First-principles data

Cl5Na2Np (Cmcm, orthorhombic) was studied in r2SCAN+U, where its other spins edge below the valence band top equals 1.82 eV and its other spins edge above the conduction band bottom equals 0.80 eV.
Cl7Cs3Nb (P4/mbm, tetragonal) was studied in r2SCAN+rVV10, where its other spins edge below the valence band top equals 1.77 eV and its other spins edge above the conduction band bottom equals 0.45 eV.
Br6CeFr2Na (Fm-3m, cubic) was studied in r2SCAN+U, where its other spins edge below the valence band top equals 1.45 eV and its other spins edge above the conduction band bottom equals 0.88 eV.
Within r2SCAN+U, Cl8Cs3U (P63mc, hexagonal) is found to have an other spins edge below the valence band top of 0.07 eV and an other spins edge above the conduction band bottom of 0.58 eV.
CsNpBS4 (P21/m) was studied in r²SCAN, where its other spins edge below the valence band top equals 0.14 eV and its other spins edge above the conduction band bottom equals 0.83 eV.
Within r2SCAN+rVV10, Rb3Ce2USe6 (C2/m) is found to have an other spins edge below the valence band top of 2.11 eV and an other spins edge above the conduction band bottom of 0.25 eV.
K3UI2Br6 (C2/m) was studied in r2SCAN+U, where its other spins edge below the valence band top equals 0.01 eV and its other spins edge above the conduction band bottom equals 0.74 eV.
CoFe4Mo5O30Sr10 (P1, triclinic) was studied in r2SCAN+U, where its other spins edge below the valence band top equals 1.09 eV and its other spins edge above the conduction band bottom equals 0.20 eV.